interstitial N atom in the subsurface layers of the Si/Ti-terminated TiSi(210) slab, axes b < c < a, the most weakly bound atom of an adsorbed layer of 5.1 N atoms/nm² (5 per cell), with the others left on the surface, most stable site 2.15 to 4.3 Å deep by rev-vdW-DF2 (remark: this method missed its lab check on pure metals) -> ΔE vs. N(ads) 0.95 eV
step in which adsorbed N2H4 and adsorbed I react to give adsorbed NH2NH and adsorbed HI on Cu(111) by rev-vdW-DF2 (remark: not checked against measurements) -> ΔEr (each adsorbed species calculated separately) 1.66 eV
Ge atom dissolved interstitially in amorphous Si2N2O, charge 0, mean over cells' lowest sites by r²SCAN+rVV10 on r²SCAN geometries (remark: not checked against measurements; a learned potential made the glass; the guest binds to a flaw of the glass in some cells) -> dissolution energy relative to bulk Ge 1.39 eV, solution energy (atomic Ge reference) -2.66 eV
additional Sc atom dissolved in a-SiC:H (42% H), charge 0, mean over cells' lowest sites by DFT-r2SCAN (remark: the glass is a bond-switching model; charge or spin leaves the guest in some cells) -> net spin moment 1 Bohr magnetons
the aqueous cleavage of the Ge-Si bond of GeH3-SiH3 (a cluster model of SiGe) by F⁻ with NH4⁺, 3 further explicit waters, etchant at 1 mol/L, its parts already together, direct path with no adduct by PBE0-D3(BJ)/SMD//B3LYP-D4 (remark: this method missed its lab check) -> complexation free energy at 25 °C (reactant complex minus separated reactants) 28.0 kJ mol⁻¹, ΔG_INT1 vs. separate reactants (broken bond, new group on the central atom, 25 °C) 160.8 kJ mol⁻¹, ΔG of the second intermediate vs. separated reactants (bond broken, new group bound to the center, 25 °C) 165.2 kJ mol⁻¹, Gibbs free energy of the product complex relative to the separated reactants at 25 °C 61.9 kJ mol⁻¹
baddeleyite-type hafnium oxide, substitutional W on the Hf site neighboring a native O interstitial, charge +1, spin 1/2, about C1 symmetry by r²SCAN on HSE06 geometries (remark: this charge is never the stable one) -> summed spin population Σρ(Hf) -0.04 electrons, summed spin population Σρ(O) 1.04 electrons, summed spin population Σρ(W) 0.00 electrons
bare α-Al2O3(0001), one impact of a neutral 25 eV Ar atom, incident along the normal, on a line that passes 0.74 Å from O 0.1 Å below the top and 1.36 Å from Al at the top, slab at 0 K, depths below the host's highest atom, negative above it by r²SCAN molecular dynamics (remark: one trajectory, not a mean) -> instantaneous separation r between the projectile and its nearest neighbour at 72 fs 2.67 angstrom, instantaneous separation r between the projectile and its nearest neighbour at 90.6 fs 3.03 angstrom, instantaneous separation r between the projectile and its nearest neighbour at 109.1 fs 2.91 angstrom, instantaneous separation r between the projectile and its nearest neighbour at 126.5 fs 3.11 angstrom, instantaneous separation r between the projectile and its nearest neighbour at 142.9 fs 3.41 angstrom
PH3(ads) on bare β-phase Si3N4(10-10), coverage 0.76 per nm², intact by RPBE-D3//r²SCAN+rVV10 (remark: not checked against measurements) -> adsorption energy E_ads (negative = exothermic) -1.21 eV
gallium nitride, substitutional Ca on the Ga site neighboring substitutional Sc on the Ga site, charge -1 by DFT-r2SCAN -> q_Bader(Ga) for one atom 3.9 Å from the defect center 1.60 e, 2-atom average of the Ga net atomic charge (Bader) at 4.2 Å from the defect center 1.61 e, q_Bader(N) for one atom 4.5 Å from the defect center -1.63 e, 2-atom average of the Ga net atomic charge (Bader) at 4.6 Å from the defect center 1.60 e
adsorbate-free Pd (111) facet, surface Pd atom (bonded to H and 9 Pd; 0.1 Å above the adsorbate-free surface's top heavy atom; one of 2 alike) beside reacted SiHCl3 (split into Cl3Si (on Pd) and H (on Pd)), coverage 0.95 per nm² by r²SCAN ΔSCF on r²SCAN+rVV10 geometries (remark: its lab check passed, but had no case like this; other products may be lower) -> binding energy of the Pd 3d5/2 photoemission line (zero at the Fermi level, calibrated using one measured line) 335.09 eV, Pd 3d5/2 CLS relative to the substrate component 0.00 eV, initial-state part of BE(Pd 3d5/2) − BE(substrate Pd 3d5/2) -0.29 eV, Pd 3d5/2 final-state shift vs. the substrate line 0.29 eV
AlN(10-10), with one OH on each top Al and one H on each top N, band of the bend of NH bonded to three Al (the lower in wavenumber of 2 such; 3 modes per cell) at the reacting site before the step O-H* + MoO2Cl2 → O-MoO2Cl* + HCl, 0.9 nm² cell by DFT-PBEsol (remark: not checked against measurements) -> out-of-plane IR intensity per cell 3.7 km/mol
the reaction Ti(CH3)Cl3* → Ti(CH3)Cl2* + Cl* on Al-terminated γ-TiAl(110) precovered with 8.8 Cl per nm², 1.37 nm² cell by r²SCAN+rVV10//rev-vdW-DF2 (remark: the same calculation in rev-vdW-DF2 missed its lab check on clean surfaces' barriers; the surface itself rearranges; counts from the reactant's rearranged layer; the top may be too high, as its layer is in a higher form than the reactant's; the search may have missed a lower arrangement of the layer; may include a further rebuilding of the surface; the layer is metastable; only an estimate, as no saddle converged; the slab's lower magnetic state isn't used; it binds differently on the clean surface) -> difference in gas-referenced transition-state energy between the covered and clean surfaces (covered − clean) 4.11 eV
hydrogen outdiffusion at the molybdenum (111) surface, the most weakly bound atom of an adsorbed layer of 9.7 H atoms/nm² (5 per cell), with the others left on the surface, from its most stable site 2.15 to 4.3 Å deep to that up to 2.15 Å deep by BEEF-vdW on rescaled rev-vdW-DF2 geometries (remark: not checked against measurements) -> overall electronic energy barrier (w/o ZPVE) 0.17 eV
one additional N atom incorporated in an amorphous W64B20N16 matrix, in one cell, at the highest saddle of the easiest endless path, with nearby atoms W 1.98, W 2.00, W 2.12 Å away, without zero-point energy by PBEsol on rescaled r²SCAN geometries (remark: not checked against measurements; a cell of the glass isn't fully settled; the settled glass's own saddles weren't calculated, which makes the barrier unsure; exchange with the host's own atoms wasn't searched, and may be easier; for H in metallic glasses such barriers are mostly above the measured ones; a learned potential made the glass) -> activation energy for permeation per atom relative to N2 gas 0.90 eV
O-doped layered hexagonal Al0.75Sc0.25N, held flat, with O on 6.25% of anion sites and 2.08% of cation sites vacant for compensation, clamped to the wurtzite phase's (0001) plane at +3% biaxial strain, one quasi-random Al35Sc12N45O3 cell by HSE06 on r²SCAN+rVV10 geometries (remark: this method missed its lab check) -> calculated band gap (counting any defect levels) 3.20 eV
the aqueous cleavage of the Si-Si bond of SiF2-Si on an edge of a ten-atom cage cut from silicon and capped with H, as on a (100) face (a cluster model of silicon) by OH⁻ with N(CH3)4⁺, 3 further explicit waters, etchant at 1 mol/L, its parts already together, associative path by PBE0-D3(BJ)/SMD//B3LYP-D4 (remark: this method missed its lab check; no saddle was found, so a constrained structure stands in for it) -> ΔG_TS1 referenced to the separate reactants (Si–O bond making and H transfer, T = 25 °C) 40.8 kJ mol⁻¹